| formula | space group | system | measured | functional | formation enthalpy [eV per atom] |
|---|---|---|---|---|---|
| orthorhombic AuTaO2F2 | #65 | - | - | r2SCAN meta-GGA | -2.36 |
| Cu3POSe3 | Cm | - | - | r2SCAN meta-GGA | -0.41 |
| rhombohedral Tl2SrTe2 | #166 | - | - | rev-vdW-DF2 | -0.86 |
| triclinic NaY11Zr3TcO24 | #1 | - | - | r2SCAN meta-GGA | -3.55 |
| tetragonal PrNiSn3 | #107 | - | - | r2SCAN meta-GGA | -0.45 |
| hexagonal CsPrS2 | #194 | - | - | HSEsol | -2.03 |
| orthorhombic GaAl2As2P | #36 | - | - | HSE06 hybrid DFT | -0.58 |
| monoclinic (CO2)(TeF6)2 | #12 | - | - | r2SCAN+rVV10 | -2.10 |
| Mn3(PO4)2 | P21/c | - | Mn3(PO4)2 (phase not stated): formation enthalpy -3116.7 kJ/mol, or -2.4848 eV/atom (298 K, crystalline) | HSE06 hybrid DFT | -2.31 |
| cubic TlCuMg24Cd6S32 | #215 | - | - | r2SCANh | -1.42 |
| trigonal CaSnTeO6 | #163 | - | - | r2SCAN+rVV10 | -2.02 |
| Mn2AlO6 | Pbcn | - | - | r2SCAN meta-GGA | -2.17 |
| monoclinic RhAuSn2 | #11 | - | - | r2SCAN meta-GGA | -0.19 |
| tetragonal AgAlTe2 | #115 | - | - | r2SCAN+rVV10 | -0.37 |
| trigonal LiSi4Te | #164 | - | - | r2SCAN+rVV10 | -0.15 |
| orthorhombic In3SbSe3 | #62 | - | - | r2SCAN+rVV10 | -0.56 |
| orthorhombic K47Mg8Cd2I63 | #25 | - | - | r2SCAN+rVV10 | -1.51 |
| rhombohedral Pt2AgCd | #166 | - | - | r2SCAN+rVV10 | -0.15 |
| monoclinic HfTa3Ir4Ge4H | #8 | nonmagnetic calculation | - | r2SCAN meta-GGA | -0.66 |
| orthorhombic MnNiSn | #63 | - | - | r2SCAN meta-GGA | -0.17 |
| GaO(NH2) | Pmm2 | - | - | r2SCAN+rVV10 | -0.94 |
| cubic HfTi3N4 | #221 | - | - | r2SCAN meta-GGA | -1.91 |
| hexagonal RbNaLu2O4 | #194 | - | - | r2SCAN meta-GGA | -3.00 |
| cubic Sc6Os6AuGa16 | #225 | - | - | r2SCAN meta-GGA | -0.49 |
| TlSr2Cr2OsO12 | C2/c | - | - | r2SCAN meta-GGA | -2.02 |
| ScIn3P4 | P63mc | - | - | r2SCAN+rVV10 | -0.52 |
| Hf3Co2Si3 | Cmcm | - | - | r2SCAN meta-GGA | -0.82 |
| monoclinic MgUZr22O24N16 | #6 | - | - | r2SCANh | -2.89 |
| Sr2Ru3O12 | C2/c | - | - | r2SCAN meta-GGA | -1.46 |
| tetragonal CdTa2O6 | #136 | - | - | r2SCAN meta-GGA | -2.73 |
| tetragonal Ni21Sn2B20 | #139 | - | - | r2SCAN meta-GGA | -0.21 |
| SrZr2RuSb | P4/nmm | - | - | r2SCAN meta-GGA | -0.77 |